Calculated properties

Formula	Case	Method	Remark	Result
gaseous ZnMe(OMe)	name: methoxo(methyl)zinc	ωB97M-V//ωB97X-D3(BJ)	-	proportion of O 2p character in the vertically ionised molecular orbital 78 %; proportion of H 1s character in the vertically ionised molecular orbital 13 %; proportion of C 2p character in the vertically ionised molecular orbital 4 %; rms radius of the hole orbital for vertical ionization 1.3 angstrom
gaseous SiF3(OAc)	name: (acetato)trifluorosilane	ωB97M-V//ωB97X-D3(BJ)	-	proportion of O 2p character in the vertically ionised molecular orbital 86 %; proportion of C 2p character in the vertically ionised molecular orbital 9 %; rms radius of the hole orbital for vertical ionization 1.4 angstrom
gaseous AlOF	name: fluorooxoaluminium	ωB97M-V//ωB97X-D3(BJ)	-	proportion of O 2p character in the vertically ionised molecular orbital 88 %; proportion of Al 3p character in the vertically ionised molecular orbital 9 %; rms radius of the hole orbital for vertical ionization 1.0 angstrom
gaseous MeNO2	name: nitromethane	ωB97M-V//ωB97X-D3(BJ)	-	proportion of O 2p character in the vertically ionised molecular orbital 91 %; proportion of C 2p character in the vertically ionised molecular orbital 5 %; rms radius of the hole orbital for vertical ionization 1.2 angstrom
gaseous TaF5(OMe2)	name: (dimethyl ether)pentafluorotantalum	ωB97M-V//ωB97X-D3(BJ)	-	proportion of O 2p character in the vertically ionised molecular orbital 62 %; proportion of H 1s character in the vertically ionised molecular orbital 21 %; proportion of C 2p character in the vertically ionised molecular orbital 11 %; rms radius of the hole orbital for vertical ionization 1.5 angstrom
gaseous tBuOH	name: tert-butanol	ωB97M-V//ωB97X-D3(BJ)	-	proportion of O 2p character in the vertically ionised molecular orbital 61 %; proportion of C 2p character in the vertically ionised molecular orbital 30 %; proportion of H 1s character in the vertically ionised molecular orbital 5 %; rms radius of the hole orbital for vertical ionization 1.5 angstrom
gaseous SeO2F2	name: difluorodioxoselenium	ωB97M-V//ωB97X-D3(BJ)	-	proportion of O 2p character in the vertically ionised molecular orbital 97 %; rms radius of the hole orbital for vertical ionization 1.6 angstrom
gaseous Al(O)H	name: hydridooxoaluminium	ωB97M-V//ωB97X-D3(BJ)	-	proportion of O 2p character in the vertically ionised molecular orbital 86 %; proportion of Al 3p character in the vertically ionised molecular orbital 12 %; rms radius of the hole orbital for vertical ionization 1.1 angstrom
gaseous O2	name: oxygen	ωB97M-V//ωB97X-D3(BJ)	-	proportion of O 2p character in the vertically ionised molecular orbital 100 %; rms radius of the hole orbital for vertical ionization 1.0 angstrom
gaseous OH	name: hydroxyl radical	ωB97M-V//ωB97X-D3(BJ)	-	proportion of O 2p character in the vertically ionised molecular orbital 100 %; rms radius of the hole orbital for vertical ionization 0.8 angstrom
gaseous GeCl3(OCH2CF3)	name: trichloro(2,2,2-trifluoroethoxy)germane	ωB97M-V//ωB97X-D3(BJ)	-	proportion of O 2p character in the vertically ionised molecular orbital 60 %; proportion of Cl 3p character in the vertically ionised molecular orbital 16 %; proportion of C 2p character in the vertically ionised molecular orbital 9 %; proportion of F 2p character in the vertically ionised molecular orbital 7 %; proportion of H 1s character in the vertically ionised molecular orbital 4 %; rms radius of the hole orbital for vertical ionization 1.9 angstrom
gaseous SiF3O	name: trifluorosiloxy radical	ωB97M-V//ωB97X-D3(BJ)	-	proportion of O 2p character in the vertically ionised molecular orbital 87 %; proportion of F 2p character in the vertically ionised molecular orbital 10 %; rms radius of the hole orbital for vertical ionization 1.1 angstrom
gaseous Cu(OH)2	name: dihydroxocopper	ωB97M-V//ωB97X-D3(BJ)	spin-contaminated	proportion of O 2p character in the vertically ionised molecular orbital 78 %; proportion of Cu 3d character in the vertically ionised molecular orbital 21 %; rms radius of the hole orbital for vertical ionization 1.1 angstrom
gaseous Si(OH)2(OMe)	name: dihydroxo(methoxo)silicon	ωB97M-V//ωB97X-D3(BJ)	-	proportion of O 2p character in the vertically ionised molecular orbital 30 %; proportion of Si 3s character in the vertically ionised molecular orbital 30 %; proportion of Si 3p character in the vertically ionised molecular orbital 29 %; residual weight of the vertically ionized orbital after projecting out the occupied free-atom shells 7 %; rms radius of the hole orbital for vertical ionization 1.6 angstrom
gaseous AlOCl	name: chlorooxoaluminium	ωB97M-V//ωB97X-D3(BJ)	-	proportion of O 2p character in the vertically ionised molecular orbital 87 %; proportion of Al 3p character in the vertically ionised molecular orbital 9 %; rms radius of the hole orbital for vertical ionization 1.1 angstrom
gaseous tBuCOOH	name: pivalic acid	ωB97M-V//ωB97X-D3(BJ)	-	proportion of O 2p character in the vertically ionised molecular orbital 76 %; proportion of C 2p character in the vertically ionised molecular orbital 16 %; proportion of H 1s character in the vertically ionised molecular orbital 4 %; rms radius of the hole orbital for vertical ionization 1.6 angstrom